alpha-Al₂O₃, C_Al-V_O complex, charge +3, C1 symmetry | r2SCAN | interatomic distance d_C–O from the defect C, averaged over 3 adjacent O atoms: 1.292 angstrom | total spin magnetic moment: 0 Bohr magnetons